DFT results

We ran harmonic transition-state theory on optB88-vdW//rev-vdW-DF2 on the loss of one H atom from adsorbed CH2CHC(O)CHCHCHC to the Rh(111) surface, leaving CH2CHC(O)CHCCHC* and H* (remark: the same calculation in rev-vdW-DF2 missed its lab check on barriers) and found that its log10 of the forward rate constant in s⁻¹ (200 °C) is 7.2, its log10 of the forward rate constant in s⁻¹ (300 °C) is 8.3, its log10 of the forward rate constant in s⁻¹ (400 °C) is 9.0 and its log10 of the backward rate constant in s⁻¹ (300 °C, per site at unit coverages) is 8.3.
When the reaction C6H6* → cyclo[CCHCHCHCHCH]* + H* on Si-terminated tetragonal MoSi2(112) is calculated with harmonic transition-state theory on r2SCAN+rVV10//rev-vdW-DF2 (remark: the same calculation in rev-vdW-DF2 missed its lab check on barriers), the log10 of the forward rate constant in s⁻¹ (200 °C) is 1.5, the log10 of the forward rate constant in s⁻¹ (300 °C) is 3.8, the log10 of the forward rate constant in s⁻¹ (400 °C) is 5.4, the log10 of the backward rate constant in s⁻¹ (300 °C, per site at unit coverages) is -1.9 and the log10 of the reaction probability per collision from the gas (300 °C) is -5.4.
We ran harmonic transition-state theory on r2SCAN+rVV10//rev-vdW-DF2 on the elementary step CH3CH2OH* + Cl* → CH3CH2O* + HCl* on Cu(111) (remark: the same calculation in rev-vdW-DF2 missed its lab check on barriers; a lower minimum lies just before the saddle) and found that its log10 of the forward rate constant in s⁻¹ (200 °C, per site at unit coverages) is 1.2, its log10 of the forward rate constant in s⁻¹ (300 °C, per site at unit coverages) is 3.2 and its log10 of the forward rate constant in s⁻¹ (400 °C, per site at unit coverages) is 4.6.
When the reaction Co(acac)* + H* → Co* + Hacac* on Al/Co-terminated CoAl(110) (Hacac: acetylacetone (enol), acac: acetylacetonate) is calculated with harmonic transition-state theory on RPBE//rev-vdW-DF2 (remark: the program warned about an electronic state; may include the slab's own magnetism; only an estimate, as no saddle converged), the log10 of the forward rate constant in s⁻¹ (200 °C, per site at unit coverages) is -4.5, the log10 of the forward rate constant in s⁻¹ (300 °C, per site at unit coverages) is -1.2 and the log10 of the forward rate constant in s⁻¹ (400 °C, per site at unit coverages) is 1.2.
When the reaction Mo((CH3)3CN)2(N(CH3)2)(NH)* → Mo((CH3)3CN)2(NH)* + N(CH3)2* on Mo/N-terminated β-Mo2N(001) is calculated with harmonic transition-state theory on optB88-vdW//rev-vdW-DF2 (remark: the same calculation in rev-vdW-DF2 missed its lab check on barriers; the program warned about an electronic state), the log10 of the forward rate constant in s⁻¹ (200 °C) is 4.5, the log10 of the forward rate constant in s⁻¹ (300 °C) is 6.1, the log10 of the forward rate constant in s⁻¹ (400 °C) is 7.2 and the log10 of the backward rate constant in s⁻¹ (300 °C, per site at unit coverages) is 8.4.
When the reaction Mo(CH2CHCH2)* + H* → Mo* + CH3CHCH2* on Mo(321) is calculated with harmonic transition-state theory on r2SCAN+rVV10//rev-vdW-DF2 (remark: the same calculation in rev-vdW-DF2 missed its lab check on barriers; the saddle is only one stage's, and another may be higher; DFT didn't follow the whole path), the log10 of the forward rate constant in s⁻¹ (200 °C, per site at unit coverages) is -1.0, the log10 of the forward rate constant in s⁻¹ (300 °C, per site at unit coverages) is 1.5, the log10 of the forward rate constant in s⁻¹ (400 °C, per site at unit coverages) is 3.3 and the log10 of the backward rate constant in s⁻¹ (300 °C, per site at unit coverages) is 9.9.
We ran harmonic transition-state theory on rev-vdW-DF2 on dissociation of adsorbed cyclo[CH(SiH3)CHCHCHCH] into cyclo[CH(SiH2)CHCHCHCH]* and H* on Co/Si-terminated CoSi2(110) (remark: this method missed its lab check on barriers; it probably has a faster way to split; DFT didn't follow the whole path) and found that its log10 of the forward rate constant in s⁻¹ (200 °C) is 10.3, its log10 of the forward rate constant in s⁻¹ (300 °C) is 10.7, its log10 of the forward rate constant in s⁻¹ (400 °C) is 10.9, its log10 of the backward rate constant in s⁻¹ (300 °C, per site at unit coverages) is 5.4 and its log10 of the reaction probability per collision from the gas (300 °C) is 0.0.
When the elementary step CHCHCCCH2CHC* + O* → CCHCH2CCCHC* + OH* on Ir(111) is calculated with harmonic transition-state theory on rev-vdW-DF2 (remark: this method missed its lab check on barriers; a much lower path may exist), the log10 of the forward rate constant in s⁻¹ (200 °C, per site at unit coverages) is -3.7, the log10 of the forward rate constant in s⁻¹ (300 °C, per site at unit coverages) is -0.7, the log10 of the forward rate constant in s⁻¹ (400 °C, per site at unit coverages) is 1.4 and the log10 of the backward rate constant in s⁻¹ (300 °C, per site at unit coverages) is 3.4.
We ran harmonic transition-state theory on RPBE//rev-vdW-DF2 on Al(Me-amd)(C2H5)2(ads) → Al(C2H5)2(ads) + Me-amd(ads) on IrAl(110) (Al/Ir-terminated) (Me-amd: N,N'-dimethylacetamidinate) and found that its log10 of the forward rate constant in s⁻¹ (200 °C) is 12.4, its log10 of the forward rate constant in s⁻¹ (300 °C) is 12.6, its log10 of the forward rate constant in s⁻¹ (400 °C) is 12.8, its log10 of the backward rate constant in s⁻¹ (300 °C, per site at unit coverages) is 9.3 and its log10 of the reaction probability per collision from the gas (300 °C) is -10.0.
When the reaction of adsorbed TiF4 with adsorbed AlCl3 to give adsorbed AlCl3F and adsorbed TiF3 on Al-terminated γ-TiAl(110) is calculated with harmonic transition-state theory on rev-vdW-DF2 (remark: this method missed its lab check on barriers), the log10 of the forward rate constant in s⁻¹ (200 °C, per site at unit coverages) is 3.6, the log10 of the forward rate constant in s⁻¹ (300 °C, per site at unit coverages) is 5.2, the log10 of the forward rate constant in s⁻¹ (400 °C, per site at unit coverages) is 6.3 and the log10 of the backward rate constant in s⁻¹ (300 °C, per site at unit coverages) is 12.3.
When the elementary step CHCHCHCHC* + * → CCHCHCHC* + H* on θ-CuAl2(001) with Al termination is calculated with harmonic transition-state theory on optB88-vdW//rev-vdW-DF2 (remark: the same calculation in rev-vdW-DF2 missed its lab check on barriers), the log10 of the forward rate constant in s⁻¹ (200 °C) is 5.5, the log10 of the forward rate constant in s⁻¹ (300 °C) is 6.9, the log10 of the forward rate constant in s⁻¹ (400 °C) is 7.9 and the log10 of the backward rate constant in s⁻¹ (300 °C, per site at unit coverages) is 6.1.
When the elementary step Pt(PF3)2* → Pt(PF3)* + PF3* on Si-terminated PtSi(011) (b < a < c setting) is calculated with harmonic transition-state theory on r2SCAN+rVV10//rev-vdW-DF2 (remark: the same calculation in rev-vdW-DF2 missed its lab check on barriers), the log10 of the forward rate constant in s⁻¹ (200 °C) is 1.6, the log10 of the forward rate constant in s⁻¹ (300 °C) is 3.6, the log10 of the forward rate constant in s⁻¹ (400 °C) is 5.0 and the log10 of the backward rate constant in s⁻¹ (300 °C, per site at unit coverages) is 10.2.
We ran harmonic transition-state theory on rev-vdW-DF2 on HCN* dissociation to CH* and N* on HfN(100) with mixed Hf/N termination (remark: this method missed its lab check on barriers; the program warned about an electronic state; a much lower path may exist) and found that its log10 of the forward rate constant in s⁻¹ (200 °C) is -13.7, its log10 of the forward rate constant in s⁻¹ (300 °C) is -9.1, its log10 of the forward rate constant in s⁻¹ (400 °C) is -5.9, its log10 of the backward rate constant in s⁻¹ (300 °C, per site at unit coverages) is 7.8 and its log10 of the reaction probability per collision from the gas (300 °C) is -10.2.
We ran harmonic transition-state theory on optB88-vdW//rev-vdW-DF2 on the reaction Ir(EtCp)(cod)* → Ir(cod)* + (EtCp)* on Si-terminated IrSi(011) (axes b < a < c) (cod: 1,5-cyclooctadiene) (remark: the same calculation in rev-vdW-DF2 missed its lab check on barriers; the barrier may be far too high, as the path may not begin at the reactant's lowest pose; DFT didn't follow the whole path) and found that its log10 of the forward rate constant in s⁻¹ (200 °C) is 1.4, its log10 of the forward rate constant in s⁻¹ (300 °C) is 3.3, its log10 of the forward rate constant in s⁻¹ (400 °C) is 4.6, its log10 of the backward rate constant in s⁻¹ (300 °C, per site at unit coverages) is -13.9 and its log10 of the reaction probability per collision from the gas (300 °C) is -2.7.
When AlH(N(CH3)3)(ads) → AlH(ads) + N(CH3)3(ads) on NiAl(110) (Al/Ni-terminated) is calculated with harmonic transition-state theory on RPBE//rev-vdW-DF2, the log10 of the forward rate constant in s⁻¹ (200 °C) is 8.6, the log10 of the forward rate constant in s⁻¹ (300 °C) is 9.4, the log10 of the forward rate constant in s⁻¹ (400 °C) is 10.0 and the log10 of the backward rate constant in s⁻¹ (300 °C, per site at unit coverages) is 11.3.
We ran harmonic transition-state theory on rev-vdW-DF2 on the fragmentation of surface-bound SiHN(C(CH3)(NCH(CH3)2))(CH(CH3)2) into the adsorbates N,N'-diisopropylacetamidinate and SiH on the nickel/silicon-terminated (111) face of NiSi (iPr-amd: N,N'-diisopropylacetamidinate) (remark: this method missed its lab check on barriers; the surface itself rearranges; the saddle has no imaginary mode on a rigid slab) and found that its log10 of the forward rate constant in s⁻¹ (200 °C) is 7.4, its log10 of the forward rate constant in s⁻¹ (300 °C) is 8.2 and its log10 of the forward rate constant in s⁻¹ (400 °C) is 8.8.